KNiScF<sub>6</sub> in Imma by HSE06 => calculated band-gap energy 6.04 eV